Ni<sub>3</sub>IrGe<sub>2</sub>Si<sub>2</sub> in Pm was studied in r2SCAN+rVV10 (remark: doubtful: it includes the strain energy of another functional's geometry), where its formation energy per atom equals -0.44 eV/atom.